First-principles data

hydroxylated monoclinic ZrO2(-111) surface (4.5 bridging OH/nm²), surface Zr atom (bonded to 8 O; 1.9 Å below the adsorbate-free surface's top heavy atom) beside intact adsorbed CF3COOH, adsorbed at a surface density of 0.75 × 10¹⁴ per cm² | PBEsol ΔSCF on r2SCAN+rVV10 geometries (remark: its lab check passed, but had no case like this; its calibration, in a metal, may not carry over; at best metastable, as a reacted form is lower; a bond of the surface opens; less sure for a transition metal in a compound) | binding energy Eb of the zirconium 3d5/2 level with respect to the vacuum level of the surface without adsorbates (calibrated to one measured line) 185.98 eV